First-principles data

Formula  Method  Remark  Energy of the configuration with broken surface bonds relative to the lowest-energy intact one [eV]
Pd_4/Si(100)-p(2×2), clean, asymmetric dimers  r2SCAN+rVV10  this method missed its lab check; reactions weren't searched for, so a lower one may exist  -0.28